Computed values

[transition-state theory on PBE0-D3(BJ) on r2SCAN+rVV10 geometries] SiO2 in a low-density amorphous state, one Ne atom (remark: not checked against measurements; the glass is a bond-switching model; may be far too high, as there is hardly a barrier; uncertain by an order of magnitude or more; a real film may be far more permeable; in some cells the barrier is only a lower bound for its path, or a lower path may be missing, or the top is approximate, as no saddle converged): median log10 gas permeability over 5 cells (mol·m⁻¹·s⁻¹·Pa⁻¹, dilute limit, 25 °C) = -12.0, median log10 gas permeability over 5 cells (mol·m⁻¹·s⁻¹·Pa⁻¹, dilute limit, 200 °C) = -12.2, median log10 gas permeability over 5 cells (mol·m⁻¹·s⁻¹·Pa⁻¹, dilute limit, 400 °C) = -12.2, median log10 gas permeability over 5 cells (mol·m⁻¹·s⁻¹·Pa⁻¹, dilute limit, 900 °C) = -12.3